First-principles data

| compound | symmetry | system | functional | remark | result | lab value |
|---|---|---|---|---|---|---|
| CrTi2TaC4 | Cmmm | -1% uniaxial strain along [001] | DFT-PBE | - | density of states within about 0.4 eV of the Fermi level 0.310 states/eV per atom; largest spin moment on one atom 1.488 μB; energy relative to the unstrained cell 1.652 meV/atom; uniaxial stress, positive in tension -4.799 GPa | - |
| tantalum aluminum nitride TaAlN2 | P-6 | - | TPSS | - | density of states within about 0.4 eV of the Fermi level 0.205 states/eV per atom | - |
| Al3B5N8 | P3m1 | - | DFT (LDA) | - | density of states within about 0.4 eV of the Fermi level 0.177 states/eV per atom | - |
| cobalt nickel silicide CoNi4Si10 | Immm | - | r2SCAN+rVV10 | doubtful: the average over energy may be far from the value at the Fermi level itself, and can even change the other way | density of states within about 0.4 eV of the Fermi level 0.186 states/eV per atom | - |
| YFe2 intermetallic | P6_3/mmc | - | DFT-PBEsol | - | density of states within about 0.4 eV of the Fermi level 1.067 states/eV per atom; spin polarisation near the Fermi level -14.51 %; largest spin moment on one atom 1.690 μB | YFe2 (cubic, Fd-3m): ordered moment = 1.77 μB (for Fe, from net magnetization and neutron Y moment) |
| simple cubic tin | - | - | DFT-PBEsol | doubtful | density of states within about 0.4 eV of the Fermi level 0.554 states/eV per atom | - |
| TiPt3Se8 | C2/m | - | r2SCAN+D3(BJ) | - | density of states within about 0.4 eV of the Fermi level 0.254 states/eV per atom | - |
| platinum nickel silicide Pt3NiSi4 | Cmc2_1 | - | LAK | - | density of states within about 0.4 eV of the Fermi level 0.237 states/eV per atom | - |
| KEuPd5Cu5 intermetallic | Cmm2 | - | DFT-PBE | doubtful | density of states within about 0.4 eV of the Fermi level 0.507 states/eV per atom; spin polarisation near the Fermi level 32.09 % | - |
| strontium hafnium tantalum oxide Sr3Hf2TaO9 | P4/mmm | - | SCAN | - | density of states within about 0.4 eV of the Fermi level 0.145 states/eV per atom | - |
| vanadium tungsten molybdenum sulfide VWMo2S8 | P-6m2 | - | optB88-vdW | - | density of states within about 0.4 eV of the Fermi level 0.163 states/eV per atom; spin polarisation near the Fermi level -18.70 %; largest spin moment on one atom 0.705 μB | - |
| tantalum cobalt germanide TaCo6Ge6 | P6/mmm | -2% uniaxial strain parallel to [1-100] | DFT-PBE | - | density of states within about 0.4 eV of the Fermi level 0.769 states/eV per atom; energy relative to the unstrained cell 4.589 meV/atom; uniaxial stress, positive in tension -5.565 GPa | - |
| W4As3Te2Cl3 | Pm | - | PBE+D3(BJ) | - | density of states within about 0.4 eV of the Fermi level 0.475 states/eV per atom | - |
| W3VGeSi7 | Cm | - | optB88-vdW | - | density of states within about 0.4 eV of the Fermi level 0.252 states/eV per atom | - |
| Pt2PbS2Te | P-4m2 | -0.8% (100) biaxial strain | DFT-PBE | doubtful | density of states within about 0.4 eV of the Fermi level 0.262 states/eV per atom | - |
| V2Ti3S2Se8 | P3m1 | in the Zr3V2S2Se8 lattice | DFT (r2SCAN) | - | density of states within about 0.4 eV of the Fermi level 0.426 states/eV per atom; spin polarisation near the Fermi level 51.16 %; largest spin moment on one atom 1.438 μB | - |